- LaNiSi in I41md: PBE average volume per atom 21 Å³/atom
- orthorhombic CeCuGdO4 in #63: MACE-MPA-0 (machine-learned potential) average volume per atom 13 Å³/atom
- rhombohedral GeSe2Sn in #166, under biaxial strain of +3% in the (11-20) plane: PET-OMat-S (machine-learned potential) average volume per atom 26 Å³/atom
- ZrVTe8 in P422: PET-OMat-S (machine-learned potential) average volume per atom 31 Å³/atom
- orthorhombic O4SiTi in #65: r²SCAN average volume per atom 9 Å³/atom
- cubic BiCl6K2Rb in #225: PET-OMAD-S (machine-learned potential) average volume per atom 37 Å³/atom
- L11 CuPt in #166: PBEsol average volume per atom 14 Å³/atom
- trigonal Ge7Nb8V2 in #162: PBE average volume per atom 16 Å³/atom